Calculated properties

LAK on r2SCAN geometries predicts that a Ga atom (bonded to 4 O; 3.82 Å from the defect) at interstitial H (charge +1; as a hydroxyl; nearest metals Zn at 2.3 Å, In at 2.5 Å, Zn at 2.6 Å, In at 2.7 Å and Zn at 3.2 Å) in amorphous indium gallium zinc oxide with an atomic ratio of In:Ga:Zn = 1:1:2 (remark: such values missed their lab check; a learned potential made the glass) has a ⁷¹Ga quadrupolar coupling constant C_Q of -17.9 MHz.
PBEsol + transition-state theory with r2SCAN vibrations predicts that cubic rhodium silicide (RhSi) [P2₁3] (stoichiometric composition) (remark: the same calculation in r2SCAN missed its lab check on diffusion in compounds; a lower path may exist) has an Arrhenius activation energy of the Rh net-transport diffusion coefficient (not the tracer one) at 300 °C of 3.75 eV, a log₁₀ of the Rh diffusivity for net mass transport (not the tracer diffusivity) in cm²/s at 100 °C of -50.6, a log₁₀ of the Rh diffusivity for net mass transport (not the tracer diffusivity) in cm²/s at 300 °C of -32.9 and a log₁₀ of the Rh diffusivity for net mass transport (not the tracer diffusivity) in cm²/s at 400 °C of -28.0.
LDA gives Ti-doped m-HfO₂ (P21/c), 37.5 cat% Ti (relaxed lattice parameters and positions (zero stress), one Hf₂₀Ti₁₂O₆₄ SQS, no configurational averaging) (remark: not checked against measurements) a shortest cell edge in the pseudocubic setting of 4.935 angstrom, an intermediate edge length of the pseudocubic cell of 5.032 angstrom and a longest pseudocubic axis of 5.137 angstrom.
PBEsol gives the band of the twist of CH2 bonded to C and S (mixed with the rock of CH3 bonded to C; one mode per cell) at the reacting site after the step EtSH → SEt* + H* (EtSH dissociates at a bond to H) on clean (110) surface of molybdenum (A_cell = 1.1 nm²) (remark: such values missed their lab check in r2SCAN+rVV10; the product may have lower forms) a harmonic frequency of 958 cm^-1.
RPBE on r2SCAN+rVV10 geometries gives single Co atom on freestanding 1T-HfS₂ monolayer with one S vacancy in the top S layer (remark: not checked against measurements) a permeation barrier through the sheet from the upper side, relative to the adsorption site where the atom lands of 1.30 eV and an Ea for penetration of the sheet from below, from the landing site of 2.20 eV.
r2SCAN+rVV10 gives Sb adatom on free-standing graphene with a divacancy having 4 edge C atoms substituted by O (as adsorbed, periodic sheet model with 70 atoms) a work function on the side with the atom of 4.04 eV.
r2SCAN+rVV10 gives ZrCl₄ adsorbed on fluorinated rutile SnO₂(110) with 4.7 terminal and 4.7 bridging F per nm² (undissociated, 0.78 molecules/nm²) (remark: not checked against measurements; partly dissociated, with a bond stretched by over 18%; depends on the slab's thickness; a bond of the surface opens) an adsorbate binding energy Eb (more negative = stronger binding) of -1.43 eV.
r2SCAN ΔSCF on r2SCAN+rVV10 geometries gives an N atom (in C9H17N2Zr; bonded to 2 C and Zr; accepting an H bond from O; one of 2 alike) of the adsorbed product of the step O-H* + ZrCp(NMe2)3 → O-Zr(C5H5)(NMe2)2* + HNMe2 on α-cristobalite SiO2(101) with 4.9 single silanols per nm² (coverage 0.61 per nm²) (remark: not checked against measurements; the product may have lower forms) a N 1s core-level shift (CLS) referenced to N with 2 C and one Zr as bonded neighbors in an isolated ZrCp(NMe2)3 molecule of 0.55 eV, an initial-state part of the N 1s shift (relative to N bonded to 2 C and Zr in gaseous ZrCp(NMe2)3) of 1.00 eV and a final-state (screening) part of the N 1s shift (relative to N bonded to 2 C and Zr in gaseous ZrCp(NMe2)3) of -0.45 eV.
HSE06 on r2SCAN+rVV10 geometries gives wurtzite AlN with Ca on 8.33% of the cation sites and Si on 8.33% of the cation sites ((0001) film at 0% biaxial strain, one quasi-random Al40Ca4Si4N48 cell, uniform polarization reversal through the layered hexagonal structure) a theoretical energy gap (at the transition state) of 4.26 eV.
r2SCAN gives the Si primary knock-on atom (PKA) in cubic silicon (Si) [Fd-3m] (PKA bonded to 4 Si, 144-atom supercell, T = 0 K, recoil about 3° off [-3-1-1] and 57° from the direction to a bonded neighbor, impact parameter 0.2 Å with the Si atom 4.5 Å ahead, single trajectory at a PKA energy of 22.6 eV) (remark: not checked against measurements) an excess potential energy ΔE_pot over the pristine lattice at the trajectory's highest-energy snapshot of 18.05 eV.
r2SCAN+rVV10 predicts that wurtzite GaN with Mg on 16.7% of the cation sites and Ge on 16.7% of the cation sites (stress-free, one quasi-random Ga32Mg8Ge8N48 cell) (remark: this method missed its lab check) has a high-frequency dielectric constant perpendicular to the c axis of 5.30 and a high-frequency dielectric constant parallel to the c axis of 5.47.
ωB97X-D3(BJ) gives gaseous GeMe2(iPr)⁺ (singlet, cation of: isopropyldimethylgermanium) a Hirshfeld charge on Ge of 0.70 e, a Hirshfeld charge on each CH3 ligand of 0.08 e and a Hirshfeld (stockholder) charge of the propan-2-yl group of 0.15 e.